{"compound": "W3MoSe6Te2", "space_group": "Pmm2", "system": "+2.25% shear strain between [010] and [001]", "method": "optB88-vdW", "hole effective mass (harmonic mean over directions) [mₑ]": 0.631}